{"formula": "amorphous SiO2 with a surface OH density of 4.1 nm⁻²", "case": "gain peak (mostly the O-H stretch of hydrogen-bonded OH bonded to Si; the lower in wavenumber of 2 such) in the infrared difference spectrum (after less before, reacting groups only, field normal to the surface, 20 cm-1 line width) of the step O-H* + Si(nPr)(OMe)3 → O-Si(nPr)(OMe)2* + MeOH, lateral cell size 1.5 nm²", "xc": "r2SCAN+rVV10", "remark": "not checked against measurements; one small patch, and a learned potential made the glass; the product may have lower forms", "IR intensity gain per cell, expressed as a single line of equal peak height [km/mol]": 72}